First-principles data

formula  system  theory  remark  atomic spin population (Voronoi partitioning) [electrons]
diamond cubic Si  In-C pair (In_Si–Cᵢ), charge 0, spin 1/2, about Cs symmetry, nucleus: Si with 4 Si at 2.32 to 2.36 Å, 3.36 Å from the atom with the most spin, mean of 2 alike  r²SCAN on HSE06 geometries  sensitive to the k-mesh  0.043
4H-SiC  W substitutional on Si (WSi), 4H polytype, charge 0, spin 1, on the quasi-cubic site of Si, about C3v symmetry, nucleus: W with 4 C at 2.02 to 2.07 Å, part of the defect and with the most spin  r²SCAN on HSE06 geometries  -  1.358